Crystal	Symmetry	System	Functional	m_h* (harmonic average over directions) [m0]
BeCl2	Ibam	on the lattice of BeBr2	DFT (LDA)	3.679